| formula | symmetry | system | method | remark | result |
|---|---|---|---|---|---|
| orthorhombic HgCd3Se2Te2 | Pmm2 | As substitutional on Te (As_Te) (next to 4 Cd), 25% As-doped, -1% (001) epitaxial strain ({001} in tetragonal indexing) | PBE | doubtful: it relaxed to a cell whose proportions differ from the given one's by over 8% | calculated HOMO-LUMO energy gap ΔEHL 0.000 eV |
| trigonal MoWSeTe3 | P3m1 | neutral Se-site vacancy (V_Se), supercell of 24 atoms | rev-vdW-DF2 | - | calculated HOMO-LUMO energy gap ΔEHL 0.000 eV |
| triclinic BiSbSeTe2 | P1 | - | PBE+D3(BJ) | - | calculated HOMO-LUMO energy gap ΔEHL 0.157 eV |
| monoclinic In2BSbAs2 | Cm | neutral Sb-on-B antisite defect (Sb_B), supercell of 30 atoms | PBEsol | - | calculated HOMO-LUMO energy gap ΔEHL 0.158 eV |
| orthorhombic ordered AlP0.25As0.75 | Pmm2 | Pb substitutional on Al (Pb_Al) (next to 4 As), Pb doping level: 12.5% | PBEsol | - | calculated HOMO-LUMO energy gap ΔEHL 0.000 eV |
| tetragonal ZnGeP2 | P-4m2 | neutral P-on-Zn antisite defect (P_Zn), supercell of 32 atoms | PBE | - | calculated HOMO-LUMO energy gap ΔEHL 0.000 eV |
| In2PAs | P-4m2 | - | RPBE | - | calculated HOMO-LUMO energy gap ΔEHL 0.023 eV |
| CsK5Cl6 | C2/m | Te substituting for Cl (next to 6 K), 5.56% Te | PBE | - | calculated HOMO-LUMO energy gap ΔEHL 0.233 eV |
| tetragonal Ga2NP | P-4m2 | C substitutional on N (C_N), substituted fraction x = 1/8 | MS2 | - | calculated HOMO-LUMO energy gap ΔEHL 0.000 eV |
| loellingite FeAs2 | - | Co substitutional on Fe (Co_Fe), substituted fraction x = 1/8 | LDA | - | calculated HOMO-LUMO energy gap ΔEHL 0.000 eV |
| GeSi2 | Cm | neutral Si vacancy (site 8 of 8), 36-atom cell | HSE03 | - | calculated HOMO-LUMO energy gap ΔEHL 0.041 eV |
| wurtzite CdS | P6_3mc | Sb substitutional on S (Sb_S), substituted fraction x = 1/18 | PBE0 | - | calculated HOMO-LUMO energy gap ΔEHL 1.198 eV; total spin moment ms of the cell 1 μB; largest on-site spin moment 0.276 μB |
| orthorhombic Y4SeSTe4 | Imm2 | Bi substitutional on Te (Bi_Te) (site 1 of 2), substituted fraction x = 1/12 | LDA | doubtful: it relaxed to a cell whose proportions differ from the given one's by over 8% | calculated HOMO-LUMO energy gap ΔEHL 0.000 eV |
| Y2Sc4In2CN7 | I-42m | middle pair | HSE06 | - | calculated HOMO-LUMO energy gap ΔEHL 0.000 eV |
| triclinic ordered Sb2Se1.5Te1.5 | P-1 | Br substitutional on Se (Br_Se) (3-fold site), substituted fraction x = 1/9 | PBEsol+D3(BJ) | - | calculated HOMO-LUMO energy gap ΔEHL 0.000 eV |
| tetragonal ordered Sn0.125Ge0.125Si0.75 | P-42m | neutral Sn-on-Ge antisite defect (Sn_Ge), supercell of 32 atoms | vdW-DF-cx | - | calculated HOMO-LUMO energy gap ΔEHL 0.063 eV |
| rhombohedral AlGa3AsSb3 | R3m | - | PBEsol+D3(BJ) | - | calculated HOMO-LUMO energy gap ΔEHL 0.112 eV |
| triclinic Bi2Sb2STe5 | P1 | - | PBE | - | calculated HOMO-LUMO energy gap ΔEHL 0.141 eV |
| tetragonal NbP | I4_1md | Hf substitutional on Nb (Hf_Nb), substituted fraction x = 1/18 | r2SCAN | - | calculated HOMO-LUMO energy gap ΔEHL 0.000 eV |
| GeSi3 | P21/m | neutral Ge vacancy (next to 3 Ge and 1 Si), 32-atom cell | LDA | - | calculated HOMO-LUMO energy gap ΔEHL 0.000 eV |
| orthorhombic ordered Sn0.25Si0.25Ge0.5 | Pmm2 | neutral Si-on-Ge antisite defect (Si_Ge) (next to 2 Ge and 2 Si), supercell of 32 atoms | PBE | - | calculated HOMO-LUMO energy gap ΔEHL 0.000 eV |
| BaSrMgTeO6 | F-43m | neutral Mg interstitial, 40-atom cell | HSE06@PBE | - | calculated HOMO-LUMO energy gap ΔEHL 2.134 eV |
| trigonal Bi2Mg2Ca | P-3m1 | neutral interstitial Bi (Bi_i), supercell of 30 atoms | HSE06 | - | calculated HOMO-LUMO energy gap ΔEHL 0.000 eV |
| cubic CaB6 | Pm-3m | Sr substitutional on Ca (Sr_Ca), substituted fraction x = 1/8 | PBEsol | - | calculated HOMO-LUMO energy gap ΔEHL 0.000 eV |